First-principles data

Compound	Space group	System	Functional	Remark	Result
yttrium rhodium gallium silicide (YRh2GaSi)	P4/nmm, no. 129	neutral Si vacancy, periodic cell with 30 atoms	GGA-PBEsol	-	mean density of states in a window of roughly ±0.4 eV centred on EF 0.526 states/eV per atom
yttrium gold copper silicide (YAuCuSi2)	-	slab cut parallel to the (100) plane, around 10 angstroms thick, outermost gold swapped out for palladium	GGA-PBEsol	-	average nearest-neighbor distance 2.503 angstrom; z_max − z_min of the atomic positions 8.500 angstrom; minimum distance d_min from a substitution site to any atom in the rest of the slab 2.355 angstrom
Co-Ni-Cu compound Co6Ni3Cu	Amm2, no. 38	neutral Co vacancy (next to 7 Co, 1 Cu and 4 Ni), relative to the pure elements, supercell of 30 atoms	BEEF-vdW	doubtful: it includes the strain energy of another functional's geometry	energy of formation 1.42 eV
barium palladium tin antimonide (Ba2Pd4SnSb3)	P-4m2, no. 115	neutral Sb vacancy (5-fold site), periodic cell with 30 atoms	HSE	-	mean density of states in a window of roughly ±0.4 eV centred on EF 0.385 states/eV per atom
LaCu7O12	Im-3	Cd substituting for Cu (6-fold site), 1 in 14	optPBE-vdW	-	mean density of states in a window of roughly ±0.4 eV centred on EF 0.448 states/eV per atom
Ir-Pt-Ni-Al compound IrPt2Ni3Al6	P4mm, no. 99	neutral Pt vacancy (next to 8 Al, 1 Ni and 5 Pt), periodic cell with 48 atoms	HSE	doubtful: a reported test of magnetic order or of stability may not show what is said of it	mean density of states in a window of roughly ±0.4 eV centred on EF 0.269 states/eV per atom
Sr-Ir-Pt-Ga compound Sr2Ir3PtGa4	P-4m2, no. 115	neutral native Pt interstitial, relative to the pure elements, supercell of 30 atoms	r2SCAN+D3(BJ)	-	energy of formation 1.54 eV
YNi3Tl2	Cmmm	-	TM	-	mean density of states in a window of roughly ±0.4 eV centred on EF 0.920 states/eV per atom
Bi2Sb4SeTe8	-	ultrathin sheet	HISS	doubtful	ionisation energy 5.59 eV
Sb2TeSe4	C2/m, no. 12	-	HSE06+D3(BJ)	-	E_f -0.09 eV atom⁻¹
cubic double perovskite TaScBa2O6	-	-	MACE-MPA-0 (machine-learned potential)	-	cell volume per atom 14.4 Å3/atom
ordered AlP0.5Sb0.5	R-3m, no. 166	-	SCAN+rVV10	-	mean density of states in a window of roughly ±0.4 eV centred on EF 0.323 states/eV per atom
NaCl-type GaTe	-	substitutional I on the Te site, on 1 of 16 sublattice sites	rMS-RPBEl	-	mean density of states in a window of roughly ±0.4 eV centred on EF 0.383 states/eV per atom
NiIn2GeO6	R3	-	r²SCAN	-	computed largest Eg near the Fermi energy 1.748 eV; computed highest occupied to lowest unoccupied eigenvalue gap 1.748 eV
rubidium titanium fluoride (Rb2TiF5)	Immm, no. 71	(010)-oriented surface, 12.6 Å slab	optB88-vdW	doubtful: it includes the strain energy of another functional's geometry	surface energy 0.64 J/m^2
Ba-Sn-Al compound Ba2SnAl	Cm, no. 8	-	r²SCAN	-	mean density of states in a window of roughly ±0.4 eV centred on EF 0.646 states/eV per atom